compound & symmetry & case & functional & remark & result \\
\hline
the gas-phase oxidative addition PtCl2(CO) + GeH4 → PtH(GeH3)Cl2(CO) & - & - & ωB97X-D3(BJ) & - & Hirshfeld partial charge on the Pt atom of the first reactant 0.41 e; r(Ge-H) for the reacting bond of reactant 2 1.53 Å; Mayer bond order of the reacting Ge-H bond in the second reactant 0.96; Hirshfeld atomic charge q(Ge) in the second reactant 0.24 e \\
orthorhombic (Pca2_1) ZrO$_2$(111) ferroelectric capacitor with Ru(0001) electrodes at zero bias & - & 6 cation planes thick, hcp Ru strained to fit the film, abrupt single-domain model, polarization counted from cubic fluorite, with 1/2 O added for each outermost cation at its top interface, polarized toward the top interface & LDA on r2SCAN+rVV10 geometries & not checked against measurements & internal electric field along the film normal (positive along the polarization) 3.1 MV/cm \\
diamond-cubic Ge & Fd$\bar{3}$m & single vacancy next to Sn at a substitutional site (VGe–SnGe), most stable geometry for each charge state & HSE & - & defect relaxation volume in charge state -2 at E$_F$ = E$_{VBM}$ -14.7 Å3; relaxation volume for q = -2, E$_F$ at the CBM -30.9 Å3; dΔE_f/dε for (001) in-plane biaxial strain (positive in tension), q = -2, ε$_F$ = 0 at the VBM 86 meV/%; strain derivative of the defect formation energy for uniaxial stress along [110] (tensile strain positive), charge state -2, E$_F$ at the VBM, minimum over defect orientations -32 meV/%; max. dE_f/dε over orientations (uniaxial stress ∥ [110], tensile ε > 0, q = -2, E$_F$ = E$_{VBM}$) 116 meV/% \\
pristine Cu(110) & - & ordered monolayer of the amine C18H39N (R-NH2 → RNH2*, R = octadecyl), Γ = 5.58 molecules nm⁻², 1/cell & r2SCAN+rVV10 on rev-vdW-DF2 geometries & this kind of calculation missed its lab check; such changes were mostly too negative; a thicker slab binds a little more weakly & WF shift vs. uncoated substrate -2.76 eV \\
gas-phase protolysis Sc(Me-amd)Cp2 + CH3OH → Sc(Me-amd)(CH3O)Cp + CpH & - & Me-amd: N,N'-dimethylacetamidinate & ωB97X-D3(BJ) & - & length of the first reactant's scandium–carbon bond undergoing reaction 2.47 Å; MBO(Sc–C) for the reacting bond in the first reactant 1.74; Hirshfeld partial charge on the Sc atom of the first reactant 0.42 e; r(H-O) for the reacting bond of reactant 2 0.96 Å; Mayer bond order of the reacting H-O bond in the second reactant 0.98 \\
corundum (Al$_2$O$_3$) & - & substitutional Y on the Al site next to substitutional Ge on the Al site (YAl–GeAl), charge state -1 & r²SCAN & - & Bader charge of one O atom 1.2 Å from the defect center -1.53 e; Bader charge of one O atom 2.0 Å from the defect center -1.62 e; Bader charge of one O atom 2.1 Å from the defect center -1.63 e; Bader charge of one Al atom 2.3 Å from the defect center 2.52 e; Bader charge of one Al atom 2.5 Å from the defect center 2.52 e; Bader charge of one O atom 2.6 Å from the defect center -1.61 e \\
α-cristobalite SiO2(101) with 4.9 single silanols per nm² & - & band of the bend of OH bonded to Si (mixed with the Si-O stretch of OH bonded to Si; the higher in wavenumber of 2 such; 2 modes per cell) at the reacting site after the step Hf-O-H* + HfCl4 → Hf-O-HfCl3* + HCl (earlier: HfCl4 binds at O-H and loses Cl as HCl, then H2O replaces the grafted group's Cl with OH, releasing HCl (three times)), 1.6 nm² cell & r2SCAN+rVV10 & the product may have lower forms & contribution of the assigned motion to the band 48 % \\
c-In$_2$O$_3$ & - & substitutional Zn on the In site next to substitutional Si on the In site (ZnIn–SiIn), charge +1, spin 1/2, on the In site with 6 O at a mean 2.19 Å and the In site with 6 O at a mean 2.19 Å, about C1 symmetry, nucleus: O with 1 Si at 1.65 Å and 1 In at 2.33 Å, 2.23 Å from the atom with the most spin & r2SCAN on HSE06 geometries & a lower, rearranged state exists; in a test radical the isotropic part was over 25% off the all-electron value & isotropic hyperfine interaction with the oxygen-17 nucleus -67.2 MHz; ¹⁷O dipolar hyperfine coupling T (A∥ = a$_{iso}$ + 2T) -67.4 MHz \\
IrO2 & P42/mnm & Ar trapped at a vacancy of Ir, Ar next to 6 O, including the vacancy's formation, Ar taken from Ar gas, removed Ir referred to the pure element & PBEsol on rescaled r2SCAN geometries & not checked against measurements & E$_{sol}$ (no ZPE) 7.49 eV; heat of solution with the ZPE correction calculated in r2SCAN 7.54 eV \\
zirconium silicide (ZrSi$_2$) & Cmcm & substitutional Hf on the Si site (HfSi), lowest-energy inequivalent site & RPBE on r2SCAN geometries & not checked against measurements & heat of solution of hafnium (references: bulk Hf and bulk Si) 1.26 eV \\
crystalline InGaZnO$_4$ (R3m) at a substitutional V doping level of 1.4×10²¹/cm³ (Ga-site fraction 11.1%) & - & crystal with separate Ga and Zn layers, neutral dopants in a periodic supercell, undoped r2SCAN lattice parameters, C$_s$ site symmetry, without SOC & TASK on r2SCAN geometries & not checked against measurements; another form is close in energy, and other methods may prefer it; other states lie between the host-like edges & computed ΔE$_g$ on doping (host-like band edges) 0.082 eV \\
iodine loss from adsorbed SiCl$_2$I (SiCl$_2$I* → SiCl$_2$* + I*) on the Mo/Si-terminated (110) slab of tetragonal MoSi$_2$ & - & - & harmonic transition-state theory on optB88-vdW//rev-vdW-DF2 & the same calculation in rev-vdW-DF2 missed its lab check on barriers & base-10 logarithm of the per-site reverse rate constant in s⁻¹ at 300 °C and unit coverages 12.1 \\
cubic Y2O3 & Ia-3 & Ge on Y's site next to interstitial H, charge +1, spin 1/2, on the Y site with 6 O at a mean 2.28 Å, about C1 symmetry, nucleus: Y with 6 O at 2.22 to 2.33 Å, 3.71 Å from the atom with the most spin & r2SCAN on HSE06 geometries & this charge is never the stable one; the isotropic part lacks core polarization & ⁸⁹Y isotropic hyperfine coupling constant -8.28 MHz; anisotropic ⁸⁹Y hyperfine parameter b (A∥ = a + 2b) -0.78 MHz \\
a Ga vacancy with added 2 H near the interface of pseudomorphic Al0.25Ga0.75N on GaN(0001) & - & 4.2 Å into the Al0.25Ga0.75N from interface 1, the Ga face, (0001), of GaN against Al0.25Ga0.75N & r²SCAN & one site in one model; a broken-symmetry spin state; the same calculation in HSE06 missed its lab check & trap energy E$_T$ − E$_V$ for the +1/0 transition, with respect to the GaN valence band 0.07 eV \\
gaseous MnCp(CNMe) & - & name: (cyclopentadienyl)(methyl isocyanide)manganese & ωB97M-V//ωB97X-D3(BJ) & not checked against measurements; spin-contaminated & adiabatic ionization energy 5.07 eV \\
Ga-substituted m-phase Hf$_{0.25}$Zr$_{0.75}$O$_2$ (P21/c) with a Ga cation fraction of 6.25% and a compensating O-vacancy fraction of 1.56% & - & no applied stress, one SQS realization with cell contents Zr$_{23}$Hf$_7$Ga$_2$O$_{63}$ & r2SCAN+rVV10 & - & Bader charge of Ga (average) 2.00 e; Bader charge of Zr (average) 2.68 e; Bader charge of Hf (average) 2.72 e; Bader charge of O (average) -1.34 e \\
CH$_3$CH$_2$I adsorbed on the (0001) face of ruthenium already covered with 1.9 cyclopentadienyl ligands per square nanometer & - & surface cell area 1.59 nm² & r2SCAN+rVV10//rev-vdW-DF2 & the same calculation in rev-vdW-DF2 missed its lab check on clean surfaces; the clean surface's cell may differ in width & weakening of adsorption relative to the clean surface (positive if weaker) 0.19 eV \\
bare monoclinic ZrO2(001) & - & etch step *Zr + *OH + HBr(g) → *Zr-Br + H2O(g) (HBr turning OH into H2O; once the site has reacted with 1 HBr), 1.07 nm² cell & r2SCAN+rVV10 & other bonds change too; the surface is metastable, as it has a lower form & change in zero-point energy from isolated reactants to isolated products 0.07 eV \\
MeSH adsorbed on Si(111), with one H on each top Si atom & - & coverage 0.87 per nm², intact & r2SCAN+rVV10 & not checked against measurements & E$_{ads}$ (negative for stable adsorption) -0.20 eV \\
β-Ga2O3 & C2/m & Ca on Ga's site next to a vacancy of Ga, on the Ga site with 4 O neighbours at a mean 1.84 Å and the Ga site with 6 O neighbours at a mean 2.00 Å, net spin 0 μB at charge -2 and 1 μB at charge -3, in a metastable form at charge -2 & DD-r2SCAN & one charge is never the lowest (negative U); may be a broken-symmetry spin state; the pair isn't bound at some charges; an unsure charge correction; the host also self-traps holes; from an extrapolated curve; such barriers missed their lab check, and real ones can be far lower & classical activation energy for hole capture at charge -3, from the CC diagram 0.30 eV \\
3C-GaP & - & substitutional O on the P site next to substitutional Cd on the Ga site (OP–CdGa), charge state -2, Cs symmetry & PBEsol at r2SCAN's lattice & - & O–Ga separation averaged over 2 neighbours of the defect's oxygen atom (64-site supercell, single-k-point sampling) 1.908 Å \\
1L-SnS$_2$ on polar 1L-Al$_2$Se$_3$ (α-In$_2$Se$_3$ type) & - & commensurate 1×1/1×1 heterobilayer, strain applied to the polar layer, whose dipole points at SnS$_2$ on its 4-fold coordinated face & rev-vdW-DF2 & not checked against measurements; rough, as the gap is nearly or fully closed & electrostatic potential jump across the slab, top minus bottom vacuum 0.939 V \\
surface reaction Ti(CH$_2$)Cl$_3$* → TiCl$_3$* + CH$_2$* on C54 TiSi$_2$(131) (Si/Ti termination, a < b < c setting) & - & - & harmonic transition-state theory on rev-vdW-DF2 & this method missed its lab check on barriers & log10 of the forward rate constant in s⁻¹ at 200 °C 6.5; log10 of the forward rate constant in s⁻¹ at 300 °C 7.5; log10 of the forward rate constant in s⁻¹ at 400 °C 8.2; base-10 logarithm of the per-site reverse rate constant in s⁻¹ at 300 °C and unit coverages 2.0 \\
wurtzite ZnO with Li on 16.7% of the cation sites and Ga on 16.7% of the cation sites & - & stress-free, one quasi-random Zn32Li8Ga8O48 cell, uniform polarization reversal through the layered hexagonal structure & LDA & not checked against measurements & ferroelectric switching barrier 79.8 meV per formula unit; energy of the switched state referenced to the as-built state, dopants staying on the same sites 3.2 meV per formula unit; P$_s$ = ΔP/2 along the c axis 88.9 μC/cm2 \\
(001) face of bare monoclinic WO$_3$ & - & ordered monolayer of the thiol C7H8S (R-SH → RS* + H*, R = benzyl, H* on a surface anion), Γ = 3.69 molecules nm⁻², 2/cell & rev-vdW-DF2 & not checked against measurements; protons moved, so the layer isn't quite the equation's product & reaction energy per molecule relative to the uncoated surface and gas-phase molecules (negative = favorable) -1.36 eV; monolayer formation energy per unit area from the uncoated surface and the gas (negative if favourable) -5.0 eV/nm² \\
amorphous Ga-Zn oxide (Ga:Zn = 1:2) & - & Ga atom (with a share of the trapped electrons; neighbours O at 1.87, 1.89 and 1.99 Å; nearest metal Zn at 2.40 Å; 1.77 Å from the defect) at an O vacancy with one H 3.8 Å away (charge -1; as H on metal; the missing O was bonded to 2 Ga and 1 Zn; the metals nearest to the vacant site are Zn at 1.7 Å, Ga at 1.8 Å, Zn at 2.1 Å, Zn at 2.4 Å and Zn at 2.8 Å) & r²SCAN & a learned potential made the glass; metals trap two of the electrons, and in HSE06 such forms are almost never as stable as charge +1 & change in atomic-sphere s occupancy Δn$_s$ (same atom, with the defect minus without) 0.14 \\
intermediate in the gas-phase exchange of ligands between NbI$_5$ and Al(C$_2$H$_5$)$_3$ to give Nb(C$_2$H$_5$)I$_4$ and Al(C$_2$H$_5$)$_2$I & - & on the singlet surface, new bonds made with the old ones still present & PBE0-D3(BJ)//ωB97X-D3(BJ) & not checked against measurements & ΔH_298 with respect to the isolated reactants -64.3 kJ/mol \\
cubic CdTe & - & interstitial H atom next to a Te-site vacancy (H$_\text{i}$–V$_\text{Te}$), charge -1, C2v symmetry, local vibrational mode: the highest of 3, an asymmetric Cd-H-Cd stretch & r²SCAN & the cell may be too small & fraction of the mode's kinetic energy localized on the defect's H atom 1; angle of the mode eigenvector to a ⟨110⟩ axis at the defect's hydrogen atom 0 ° \\
elementary step Rh(acac)* + O* → Rh(CH$_3$C(O)CHC(CH$_2$)O)* + OH* on the Rh(100) surface & - & acac: acetylacetonate & harmonic transition-state theory on rev-vdW-DF2 & this method missed its lab check on barriers & log10 of the forward rate constant in s⁻¹ at 200 °C, per site at unit coverages 2.2; log10 of the forward rate constant in s⁻¹ at 300 °C, per site at unit coverages 4.0; log10 of the forward rate constant in s⁻¹ at 400 °C, per site at unit coverages 5.3; base-10 logarithm of the per-site reverse rate constant in s⁻¹ at 300 °C and unit coverages 0.9 \\
pristine Al(111) & - & C atom (in C5H7CuO2; bonded to 3 H and C; one of 2 alike) of the adsorbed product of the step Cu(acac)2 → Cu(acac)* + acac*, adsorbate coverage of 0.91 per nm² & r2SCAN+rVV10 & the product may have lower forms & length of the shortest carbon–hydrogen bond 1.09 Å; longest C–H bond 1.10 Å; C–C bond length 1.49 Å; height along the surface normal, measured from the adsorbate-free slab's topmost heavy atom 3.5 Å \\
Cl loss from SiCl$_3$* to give SiCl$_2$* and Cl* on the Si-terminated (111) facet of NiSi$_2$ already carrying 7.8 O adatoms per nm² & - & surface cell area 1.15 nm² & rev-vdW-DF2 & this method missed its lab check on clean surfaces' barriers; the surface itself rearranges; the layer rearranges into a lower form than its reference; the layer has a lower arrangement that the search missed; counts from the reactant's rearranged layer; the search may have missed a lower arrangement of the layer; may include a further rebuilding of the surface & E$_a$ from the adsorbed reactant 0.25 eV \\
gallium zinc oxide (amorphous, 1 Ga per 5 Zn) & - & O atom (bonded to 1 Ga and 3 Zn; 2.94 Å from the defect) at interstitial H (charge -1; as a hydroxyl; nearest metals Zn at 2.5 Å, Zn at 2.6 Å, Zn at 2.7 Å, Zn at 2.8 Å and Zn at 2.9 Å) & r²SCAN & such values missed their lab check; a learned potential made the glass; metals trap two of the electrons, and in HSE06 such forms are almost never as stable as charge +1; includes a lasting rearrangement of the glass & ¹⁷O NMR quadrupolar coupling parameter C_Q -3.14 MHz; quadrupolar asymmetry parameter η$_Q$ 0.24 \\